We ran r²SCAN on a Zn atom (with a share of the trapped electrons; neighbours O at 2.01, 2.01 and 2.22 Å; nearest metal Ga at 2.48 Å; 3.75 Å from the defect) at interstitial H (charge -1; as a hydroxyl; nearest metals Ga at 2.4 Å, Ga at 2.5 Å, Zn at 2.8 Å, Ga at 2.9 Å and Ga at 3.1 Å) in amorphous InGaZnO4 (a-InGaZnO4) (remark: not checked against measurements; a learned potential made the glass; metals trap two of the electrons, and in HSE06 such forms are almost never as stable as charge +1; without the cell's charged background, about 0.2 eV higher per unit of positive charge; with the core hole its sign may differ) and found that its initial-state Zn 1s core-level shift (CLS) from the mean Zn binding energy in the defect-free film is 0.59 eV and its initial-state ΔBE(Zn 1s) vs. the same atom without the defect is 0.24 eV.

When As on Si's site next to interstitial N in diamond cubic Si (Fd-3m) (charge +1, spin 1/2, about C1 symmetry, nucleus: As with 4 Si at 2.40 to 2.42 Å, part of the defect, 4.57 Å from the atom with the most spin) is calculated with DD-PBE0 on HSE06 geometries (remark: this charge is never the stable one; rough, as it's sensitive to the k-mesh; the isotropic part lacks core polarization), the ⁷⁵As isotropic hfcc is 1.13 MHz and the ⁷⁵As anisotropic hyperfine constant b (A∥ = a + 2b) is 2.04 MHz.

We ran RPBE on rescaled r2SCAN geometries on O bound to the Ti vacancy in TiSi2 (Fddd) (nearest neighbors of O: 2 Si) (remark: not checked against measurements) and found that its binding energy of interstitial oxygen to the vacancy excluding ZPE (positive for attraction) is 1.54 eV and its trapping energy of interstitial oxygen at the vacancy (positive if trapping is favourable, including r2SCAN zero-point energy) is 1.54 eV.

When L12 PtCu3 is calculated with HSE (remark: not checked against measurements), the resistivity–mean free path product, constant-λ approximation is 9.48 ×10⁻¹⁶ Ω m².